{"formula": "Au2Pd6Ca", "sg": "P42/mnm", "xc": "r2SCAN meta-GGA", "magnitude of e²qQ/h at the Au site [MHz]": 108, "highest NQR transition frequency for Au [MHz]": 54.7}
{"formula": "Sr2Pd3AuGe4", "sg": "P-4m2", "xc": "r2SCAN meta-GGA", "magnitude of e²qQ/h at the Au site [MHz]": 96.2, "highest NQR transition frequency for Au [MHz]": 48.1}
{"formula": "GaIr2Mg", "sg": "P4/mmm", "xc": "r2SCAN meta-GGA", "magnitude of e²qQ/h at the Ir site [MHz]": 73.0, "highest NQR transition frequency for Ir [MHz]": 37.1}
{"formula": "IrBaP", "sg": "Cmce", "xc": "r2SCAN meta-GGA", "magnitude of e²qQ/h at the Ir site [MHz]": 935, "highest NQR transition frequency for Ir [MHz]": 468}
{"formula": "BaAu2Te2S6", "sg": "P-1", "xc": "r²SCAN+rVV10", "magnitude of e²qQ/h at the Au site [MHz]": 675, "highest NQR transition frequency for Au [MHz]": 339}
{"formula": "AuAg2Sc", "sg": "I-4m2", "xc": "r2SCAN meta-GGA", "magnitude of e²qQ/h at the Au site [MHz]": 129, "highest NQR transition frequency for Au [MHz]": 64.4}
{"formula": "PuHgCsS3", "sg": "Cmcm", "xc": "r²SCAN+rVV10", "magnitude of e²qQ/h at the Hg site [MHz]": 244, "highest NQR transition frequency for Hg [MHz]": 122}
{"formula": "Zn2Ir4ZrGe", "sg": "P4/mmm", "xc": "r2SCAN meta-GGA", "magnitude of e²qQ/h at the Ir site [MHz]": 208, "highest NQR transition frequency for Ir [MHz]": 107}
{"formula": "Au4Ag5Ca2", "sg": "Fmmm", "xc": "r2SCAN meta-GGA", "magnitude of e²qQ/h at the Au site [MHz]": 259, "highest NQR transition frequency for Au [MHz]": 130}
{"formula": "La2Pd3AuGa4", "sg": "P-4m2", "xc": "r2SCAN meta-GGA", "magnitude of e²qQ/h at the Au site [MHz]": 68.2, "highest NQR transition frequency for Au [MHz]": 34.1}
{"formula": "Hf2IrAu", "sg": "P4/mmm", "xc": "r2SCAN meta-GGA", "magnitude of e²qQ/h at the Ir site [MHz]": 157, "highest NQR transition frequency for Ir [MHz]": 78.5, "Vzz(Au) [×10²¹ V/m²]": 3.60, "gold electric field gradient (EFG) asymmetry parameter": 0.00, "magnitude of e²qQ/h at the Au site [MHz]": 47.6, "highest NQR transition frequency for Au [MHz]": 23.8}
{"formula": "SrIrGa2", "sg": "R-3m", "xc": "r2SCAN meta-GGA", "magnitude of e²qQ/h at the Ir site [MHz]": 263, "highest NQR transition frequency for Ir [MHz]": 132}